According to rev-vdW-DF2//r2SCAN+rVV10, the reaction C3H9OSi* + H* → C3H10OSi at a full inhibitor layer of (dimethylamino)trimethylsilane (bound by SiMe3(NMe2) + H* → SiC3H9* + C2H7N; 3.0 per nm²) on hydroxylated monoclinic ZrO2 (-111) surface with a bridging OH density of 4.5 nm⁻² (1.33 nm² cell) (remark: r2SCAN+rVV10 missed its lab check on layers' densities and losses) has a ΔE‡ of 0.47 eV, a heat of reaction at the DFT energy level (ΔE), to adsorbed products of 0.46 eV, a ΔE_rxn to the separated products of 1.71 eV and a byproduct desorption energy, E_des of 1.25 eV.
According to RPBE//r2SCAN+rVV10, the etch step Cl2(g) → Cl (on 1 O and 1 Ti) + Cl (on 1 Ti) (Cl2 breaking its Cl-Cl bond) on bare tetragonal SrTiO3(001), TiO2-ended (1.21 nm² cell) (remark: not checked against measurements; a lower path may exist) has an energy barrier from the adsorbed state of 0.54 eV, a transition state energy with respect to the separated reactants of 0.42 eV and an activation barrier in the reverse direction of 0.75 eV.